Computed values

Within HSE06, hafnium incorporated on the yttrium sublattice in monoclinic YAl<sub>3</sub>N<sub>4</sub> [Cm, No. 8] (ordered phase of the alloy) (remark: a further charge may be stable; this method missed its lab check) is found to have a highest stable charge of 1 e and a lowest stable charge of 0.00 e.
the reaction CH2CO* → CHCO* + H* on Ir(111) was studied in RPBE//rev-vdW-DF2 (remark: not checked against measurements), where its reaction energy (each species adsorbed separately) equals -0.35 eV.
Within r²SCAN, a freestanding 1.04 nm thick membrane with (100) surface orientation, made of cubic ruthenium monoaluminide (RuAl) [Pm-3m, No. 221] (thickness 7 atomic layers, two Al-terminated surfaces, plus an ordered top-side F adlayer, areal density 5.6 at./nm²) (remark: this method missed its lab check on elements' work functions) is found to have a work function (mean of the top and bottom faces) of 4.71 eV.
Within r2SCAN on r2SCAN+rVV10 geometries, the reaction Si-O + NH3 → Si-NH2 + H-O of one molecule with one Si-O bond in fluorinated silicate glass (SiOF) containing 7 at.% F (Si<sub>36</sub>F<sub>8</sub>O<sub>68</sub> cell) (attack on Si bonded to 4 O, cleaving one typical 1.62 Å bond to O that bridges 2 Si at 141°) (remark: barely checked against measurements; the glass is a bond-switching model; probably about 0.2 eV too low, to judge by coupled cluster on molecules) is found to have a transition-state energy (relative to the free gas and the empty glass) of 1.70 eV and an activation barrier (from the molecule's lowest state beside the bond) of 1.94 eV.
aqueous C6H6NO6³⁻ (singlet; ligand, in any protonation state: nitrilotriacetate) was studied in B3LYP-D4/C-PCM with 12 explicit outer waters, where its mean number of hydrogen bonds donated to the outer waters equals 0.0 and its mean number of hydrogen bonds accepted from the outer waters equals 12.3.
Within optB88-vdW//r2SCAN+rVV10, the reaction C11H19O2* + H* → Hthd at a full inhibitor layer of 2,2,6,6-tetramethyl-3,5-heptanedione (enol) (bound by Hthd + OH* → C11H19O2* + H2O; 1.8 per nm²) on non-crystalline Al<sub>2</sub>O<sub>3</sub> with 7.2 surface OH groups per square nanometer (supercell area of 1.11 nm²) (remark: r2SCAN+rVV10 missed its lab check on layers' densities and losses; one patch of a glass that a learned potential made; the slab has a lower form) is found to have a reaction energy (to the adsorbed products) of 1.31 eV, a reaction energy (to the separated products) of 3.20 eV and a desorption energy of the gaseous product of 1.90 eV.
Within DD-RSH-CAM, interstitial magnesium in monoclinic Al<sub>7</sub>BN<sub>8</sub> [Cm, No. 8] (ordered phase of the alloy) (remark: a lower state may be missing; the guest may have taken a host atom's site; the carriers may be the host's own; a further charge may be stable; this method missed its lab check) is found to have a lowest stable charge of 0.00 e.
SiMe3(NMe2) adsorbed on Si(100)-(2×1), with one H on each dimer atom (molecular adsorption, coverage 0.85 nm⁻²) was studied in ωB97M-V//r2SCAN+rVV10 (remark: not checked against measurements), where its adsorption energy (negative if bound) equals -0.53 eV.
Within r2SCAN+rVV10//rev-vdW-DF2, Si2H6 adsorbed on Si-terminated tetragonal MoSi2(112) precovered with 19.4 Mo per nm² (1.24 nm² cell) (remark: the same calculation in rev-vdW-DF2 missed its lab check on clean surfaces; the surface itself rearranges; the layer rearranges into a lower form than its reference; an adsorbed state may be short-lived; it may split as it lands; it binds differently on the clean surface) is found to have a change in adsorption energy from the clean surface (positive if weaker) of -3.19 eV.
Within ωB97M-V//ωB97X-D3(BJ), the gas-phase dissociation CuMe2⁺ (rearranged) → CuMe⁺ + CH3 (remark: not checked against measurements; the double hybrid and the other functionals disagree) is found to have a dissociation energy at 0 K of 3.46 eV.
Within binary-encounter-Bethe (BEB) theory on Hartree-Fock orbitals with an ωB97M-V threshold, gaseous ZrF3(NH2) (name: amidotrifluorozirconium) (remark: not checked against measurements; Hartree-Fock's electronic state may differ from DFT's) is found to have a total electron-impact ionization cross section at 100 eV of 8.48 Å², a total electron-impact ionization cross section at 200 eV of 7.64 Å², a total electron-impact ionization cross section at 500 eV of 4.97 Å² and a total electron-impact ionization cross section at 1000 eV of 3.14 Å².
Within harmonic transition-state theory on r2SCAN+rVV10//rev-vdW-DF2, cyclo[C(CHC)CHCHCHCH]* → CHCHCHC(CH)CHC* on Rh(111) (remark: the same calculation in rev-vdW-DF2 missed its lab check on barriers; the slab's lower magnetic state isn't used) is found to have a log10 of the forward rate constant in s⁻¹ (200 °C) of 0.7, a log10 of the forward rate constant in s⁻¹ (300 °C) of 2.8, a log10 of the forward rate constant in s⁻¹ (400 °C) of 4.3 and a log10 of the backward rate constant in s⁻¹ (300 °C) of 7.0.
Within ωB97M-V//ωB97X-D3(BJ), the gas-phase ion-pair formation e⁻ + Ni(MeCp)(OH) → Ni(OH)⁺ + MeCp⁻ + e⁻ (remark: not checked against measurements) is found to have a thermochemical threshold energy at 0 K of 10.13 eV.
the interface between fcc Cu(111) and MoSi<sub>2</sub>(110) (space group C11b) (layers bottom-up, 3:1 surface cells, max. strain 1.7%, close-packed directions parallel) was studied in PBEsol + Landauer transport (remark: the same calculation in r2SCAN missed its lab check on sharp joins of pure metals; an idealized interface; sensitive to the cell, as the crystal has few channels), where its specific resistance equals 13.5 fΩ m², its mean electron reflection probability (incident from the lower Cu) equals 95.0 %, its mean electron reflection probability (incident from the upper MoSi2) equals 54.9 % and its Landauer conductance per area equals 0.05533 ×10¹⁵ S/m².
Within r2SCAN+rVV10, layer-doped t-HfO<sub>2</sub> (P42/nmc, Sr cation fraction 6.25%, adjacent cation planes parallel to the polar phase's ac plane filled in succession, charge compensated by vacancies on 3.12% of the O sublattice) (σ = 0, Hf<sub>30</sub>Sr<sub>2</sub>O<sub>62</sub> supercell) (remark: the tetragonal cell is distorted, and is tetragonal only on average) is found to have a volume per cation site of 33.34 Å³.
Trichloro(cyclopentadienyl)hafnium adsorbed on non-crystalline SiO<sub>2</sub> with 4.1 surface OH groups per square nanometer (1.45 nm² periodic slab, gas held at 10 Pa) was studied in transition-state theory on r2SCAN+rVV10 (remark: not checked against measurements; one patch of a glass that a learned potential made; the slab has a lower form), where its log10 of the equilibrium fractional coverage by the intact molecule, ignoring reactions (250 °C) equals -5.2.
An O atom (bonded to 2 In and 2 Ga; 3.66 Å from the defect) at an O vacancy (charge +2; the missing O was bonded to 2 In and 1 Zn; nearest metals In at 2.2 Å, In at 2.4 Å, Zn at 2.6 Å, Zn at 3.7 Å and Zn at 3.7 Å) in amorphous InGaZnO4 of low density (5.53 g/cm³) was studied in r²SCAN (remark: not checked against measurements; a learned potential made the glass; without the cell's charged background, about 0.2 eV higher per unit of positive charge; with the core hole its sign may differ), where its initial-state O 1s binding-energy shift (relative to its element's mean in the defect-free film) equals 0.65 eV and its initial-state O 1s binding-energy shift (relative to the same atom without the defect) equals 0.05 eV.
Co(0001) with adsorbed CHCHC(CHC)CHCH was studied in rev-vdW-DF2 (remark: this method missed its lab check), where its formation energy (against CH4(g) and H2(g)) equals 7.16 eV.
the gas-phase ion-pair formation e⁻ + P(SiH3)3 → P(SiH3)2⁻ + SiH3⁺ + e⁻ was studied in PBE0-D3(BJ)//ωB97X-D3(BJ) (remark: not checked against measurements), where its thermochemical threshold energy at 0 K equals 9.03 eV.
cation-deficient wurtzite AlN with 2.08% of cation sites vacant to compensate Ge on 6.25% of cation sites (unstressed single-domain crystal, disorder represented by a single Al<sub>44</sub>Ge<sub>3</sub>N<sub>48</sub> quasirandom cell) was studied in LDA (remark: not checked against measurements), where its piezoelectric constant e33 equals 1.71 C/m², its piezoelectric constant e31 equals -0.73 C/m², its piezoelectric constant e15 equals -0.36 C/m² and its piezoelectric constant e31,f of a clamped film equals -1.25 C/m².
gaseous ZnPh2⁻ (doublet, anion of: diphenylzinc) was studied in ωB97X-D3(BJ) (remark: the ion is at best metastable), where its Zn-C distance (center to ligand) equals 2.040 Å and its C-Zn-C angle equals 119 degrees.
Within LDA, single-layer In<sub>2</sub>S<sub>3</sub> with an α-In<sub>2</sub>Se<sub>3</sub>-type structure (ε<sub>biaxial</sub> = -2%, homogeneous +P to −P switching, clamped cell) (remark: not checked against measurements; rough) is found to have a barrier out of a deeper well on the path of 120 meV per 5-atom cell.
Within r2SCAN+rVV10, one He atom in non-crystalline ZrO<sub>2</sub> (single-cell bottleneck in a ring containing 4 zirconium and 4 oxygen atoms, center-to-nearest-atom distance 1.55 Å in the pristine glass, closest approach 2.03 Å between He and O) (remark: not checked against measurements; a learned potential made the glass; bonds of the glass change) is found to have a barrier to permeation (highest point of the easiest path through the glass, relative to the free gas) of 1.77 eV, a barrier to diffusion (highest point of the easiest path through the glass, relative to the lowest site) of 1.44 eV and a zero-point correction to the barrier to permeation of 0.07 eV.
substitutional Al on the Ru site in amorphous Ru<sub>72</sub>B<sub>28</sub> (site average) was studied in r²SCAN (remark: not checked against measurements; a learned potential made the glass), where its substitution energy (against bulk Al and bulk Ru) equals -1.23 eV.
Within r2SCAN+rVV10, monoclinic (P21/c) Hf0.5Zr0.5O2 with Gd on 12.5% of the cation sites and Nb on 12.5% of the cation sites (stress-free, one quasi-random Hf12Zr12Gd4Nb4O64 cell) is found to have a monoclinic angle of 98.9 degrees and a volume per cation site of 35.07 Å³.
Within PBEsol, rock salt-type GaN:Lu (4.17% of cations) (fully relaxed, single Ga<sub>46</sub>Lu<sub>2</sub>N<sub>48</sub> SQS) (remark: not checked against measurements) is found to have a lattice constant a of 4.247 Å.
the reaction CH3CNCH3* → CH3NCCH2* + H* on Si-terminated MnP-type RhSi(011) (axes b < a < c) was studied in rev-vdW-DF2, where its C-H distance in the transition state (breaking bond) equals 1.62 Å, its magnitude of the transition state's imaginary frequency (rigid slab) equals 1164 cm-1, its net Bader charge on the adsorbate in the transition state equals -0.95 e and its zero-point correction to the forward barrier equals -0.16 eV.
Within ωB97M-V//ωB97X-D3(BJ), gaseous Fe(chd)(CO)2 (name: dicarbonyl(1,3-cyclohexadiene)iron) (remark: a ground state's spin is unsure) is found to have a change in the cation's energy on relaxing from the neutral's geometry of -1.12 eV and a change in the anion's energy on relaxing from the neutral's geometry of -0.37 eV.
regular Si-Si bond near the Si<sub>4</sub>O<sub>5</sub>N<sub>2</sub>/Si(001) interface (1.0 Å into the Si from interface 1, total charge +1, reaction: among the atoms of Si-H-Si, a step that breaks Si-H and Si-H and forms Si-Si and O-H) was studied in r²SCAN (remark: one path at one site in one model; a more direct path may be much lower; the products have a lower arrangement; not checked against measurements), where its reverse barrier equals 0.56 eV.
Within r2SCAN+rVV10, the band of the bend of SiH bonded to two Cl and Si (the higher in wavenumber of 2 such; one mode per cell) at the reacting site after the step SiH2Cl2(g) → SiHCl2* + H* (at the two atoms of one dimer (bare Si and bare Si)) on clean Si0.5Ge0.5(001)-2×1 (2.5 nm² cell) (remark: the product may have lower forms) is found to have a harmonic wavenumber of 779 cm-1.
Within HSE06 on r2SCAN+rVV10 geometries, P21/c HfO<sub>2</sub> (variable-cell relaxation to zero stress) (remark: not checked against measurements) is found to have a highest filled level relative to the polar Pca21 phase's (aligned at the anions) of 0.05 eV and a lowest empty level relative to the polar Pca21 phase's (aligned at the anions) of -0.39 eV.
the gas-phase dissociative electron attachment e⁻ + SiOCl(OH) → SiO(OH) + Cl⁻ was studied in ωB97M-V//ωB97X-D3(BJ) (remark: not checked against measurements), where its thermochemical threshold energy at 0 K equals 0.94 eV.